Experiment gives BP (F-43m) a band gap of 2.0 eV (298 K). With hybrid DFT (HSE06), we obtain for zincblende boron phosphide (F-43m) a calculated E_gap of 1.95 eV. With hybrid DFT (HSE06), we obtain for CuHg2GaS4 (I-4) a calculated E_gap of 1.02 eV. Calculations on Mn5Si3C (P63/mcm) with DFT (r2SCAN) yield a calculated E_gap of 0.00 eV. With hybrid DFT (HSE06), we obtain for ScGeO3 (P-31m) a calculated E_gap of 4.32 eV.